Calculations on K3Eu2TaO6 (C2/m) with DFT-PBE yield a magnetic moment of 1.17 μ_B/atom. Calculations on Mo2Cl7 (Cmm2) with r²SCAN+U+rVV10 yield a magnetic moment of 0.00 μ_B/atom.